Simulation summary

Formula & Case & Method & Remark & Result \\
\hline
gaseous OsO3(CH3O)(OH) & - & ωB97X-D3(BJ) & - & magnitude of the dipole moment 2.59 D \\
gaseous Cr(C7H5F3)(C7H5N) (C7H5F3 has SMILES FC(F)(F)c1ccccc1, C7H5N has SMILES N#Cc1ccccc1) & derived from the crystal (space group P21/c, 4 formula units per primitive cell) & rev-vdW-DF2 & - & dipole moment magnitude 4.18 D; lowest harmonic wavenumber 26 1/cm; average Cr-C bond distance 2.136 Å \\
gaseous SiHI2OCH2CH3 & - & ωB97X-D3(BJ) & - & magnitude of the dipole moment 1.58 D \\
gaseous Ta(SiCl3)I4 & - & ωB97X-D3(BJ) & - & magnitude of the dipole moment 1.39 D \\
gaseous InBrF2 & - & ωB97X-D3(BJ) & - & magnitude of the dipole moment 1.68 D \\
gaseous SiH2(CH2CH3)2 & - & ωB97X-D3(BJ) & - & magnitude of the dipole moment 0.83 D \\
gaseous Rh(CH2CHCH2)(NH2)2(CO)2 & - & ωB97X-D3(BJ) & a species has a lower, rearranged form & magnitude of the dipole moment 2.28 D \\
gaseous Ni(CH3O)(NO) & - & ωB97X-D3(BJ) & spin-contaminated & magnitude of the dipole moment 0.33 D \\
gaseous Fe(C5H4F)2 (C5H4F has SMILES Fc1cc[cH-]c1) & derived from the crystal (space group P21/c, 4 formula units per primitive cell) & rev-vdW-DF2 & - & dipole moment magnitude 2.54 D; lowest harmonic wavenumber 35 1/cm; average Fe-C bond distance 2.031 Å \\
gaseous GeH3OCH2CH3 & - & ωB97X-D3(BJ) & - & magnitude of the dipole moment 1.14 D \\
gaseous Zn2(C6H19N4Si)2(hmds)2 (C6H19N4Si has SMILES CN(C)[Si]([NH-])(N(C)C)N(C)C) & derived from the crystal (space group P21/c, 2 formula units per primitive cell) & rev-vdW-DF2 & - & dipole moment magnitude 0.08 D; average Zn-N bond distance 1.994 Å \\
gaseous Ta(NH2)2F3 & - & ωB97X-D3(BJ) & - & magnitude of the dipole moment 2.74 D \\